When the reaction N-H* + MoCl5 → N-MoCl4* + HCl on α-cristobalite SiO2(101) surface with 4.9 NH2 groups per nm² (1.63 nm² slab cell, gas phase at 10 Pa) is calculated with transition-state theory on HSE06-D3(BJ)//r2SCAN+rVV10 (remark: r2SCAN+rVV10 missed its lab check on sticking probabilities; the slab has a lower form; the surface is metastable, as it has a lower form), the Arrhenius activation energy of the reaction from the adsorbed state at 250 °C is 0.39 eV, the log10 of the surface reaction rate constant relative to the adsorbed state, k in s⁻¹, T = 250 °C is 8.5 and the log10 of the reactive sticking coefficient at 250 °C is 0.0.